DFT results

crystal	case	method	remark	base-10 logarithm of the barrier-crossing rate constant in s⁻¹ at 100 °C	base-10 logarithm of the barrier-crossing rate constant in s⁻¹ at 200 °C	base-10 logarithm of the barrier-crossing rate constant in s⁻¹ at 300 °C	base-10 logarithm of the barrier-crossing rate constant in s⁻¹ at 400 °C
OH-covered a-SiO2 with 4.1 OH nm⁻²	reaction O-H* + O-AlBr2* → (O)2AlBr* + HBr (later ligand exchange; following O-H* + AlBr3 → O-AlBr2* + HBr; the grafted Al is bonded to one O and one OH of the surface), 1.45 nm² supercell	transition-state theory on rev-vdW-DF2//r2SCAN+rVV10	r2SCAN+rVV10 missed its lab check on barriers; one patch of a glass that a learned potential made; the products lie above the transition state	-2.5	0.9	3.1	4.7